First-principles data

- triclinic Ca₂CrWO₆ (No. 2): r²SCAN+U incompressibility 185 GPa
- CsMgPS4 (P21/m): r²SCAN+rVV10 electron band mass 0.71 m₀